a mean-field microkinetic model on optB88-vdW//rev-vdW-DF2 (worse than guessing on published processes) predicts that thermal (plasma-free) ALD of W on W(110), WCl5 + CH3CH(CH3)OH chemistry (doses: 10 Pa for 2 s then 100 Pa for 10 s, with 5 s purges) (remark: this model missed its lab check; no growth of W, with solid WCl3 favoured; that may be false, as this functional puts deposition too far uphill) has a net W atom uptake per ALD cycle at 200 °C of 0.00 atoms/nm² and a net W atom uptake per ALD cycle at 300 °C of 0.00 atoms/nm².